DFT results

At the DD-r2SCAN level, Cu incorporated on the Si sublattice in 3C-silicon carbide (space group F-43m) (lowest formation energy configuration for each q) (remark: the spin is unsure; not checked against measurements) shows a relaxation volume for q = -1, EF at the VBM of 3.8 Å3, a trace of the relaxation volume tensor for q = -1, EF at the CBM of 4.1 Å3, a dE_f/dε_∥ ((001) biaxial strain, tension positive, charge state -1, EF = E_VBM) of -75 meV/%, a dE_f/dε for uniaxial stress ∥ [110] (ε > 0 in tension, q = -1, EF = E_VBM, min. over orientations) of -64 meV/% and a maximum strain derivative of the defect formation energy over orientations, uniaxial tension along [110], charge state -1, Fermi level at the VBM of -16 meV/%.